With r2SCAN meta-GGA, we obtain for a slab model of the (001) surface of YAl (approximately 11 Å thick) a work function of 3.40 eV.

With DFT (PBEsol), we obtain for a (100)-oriented surface of FeIr8 (I4/mmm) (slab thickness = 8.1 Å) a work function of 5.02 eV.

With HSE03, we obtain for a (110)-oriented surface of Ag3Cu (P4/mmm) (slab thickness = 8.0 Å) a work function of 4.00 eV.

With HSE06 hybrid DFT, we obtain for the (10-10) surface of Hf6ZrTi2 (P6/mmm) (12.6 Å film) a work function of 3.33 eV.

With r2SCAN meta-GGA, we obtain for a (110)-oriented surface of Zr2Pt3Si4 (Cmce) (slab thickness = 7.6 Å) a work function of 4.53 eV.

Calculations on a (100)-oriented surface of PdAgF4 (C2/m) (slab thickness = 14.3 Å) with SOGGA yield a work function of 6.33 eV.

With rev-vdW-DF2, we obtain for a (010)-oriented surface of YRh2Bi2 (Pmmn) (slab thickness = 9.5 Å) a work function of 3.84 eV.

Calculations on a (010)-oriented surface of Sc5BiSe4 (Immm) (slab thickness = 8.3 Å) with r²SCAN+SOC yield a work function of 3.05 eV.

Calculations on a (100)-oriented surface of SrMgTiPt2 (I-4m2) (slab thickness = 8.5 Å) with DFT (PBEsol) yield a work function of 3.39 eV.

With DFT (PBEsol), we obtain for a (10-10)-oriented surface of Ni6Cu3Sn2Sb (P-3m1) (slab thickness = 10.8 Å) a work function of 4.68 eV.

With HSE06 hybrid DFT, we obtain for a (110)-oriented surface of Sc6As2S (C2/m) (slab thickness = 14.1 Å) a work function of 3.41 eV.

Calculations on a (110)-oriented surface of Rh2Cu5 (C2/c) (slab thickness = 8.3 Å) with HSE06 hybrid DFT yield a work function of 4.67 eV.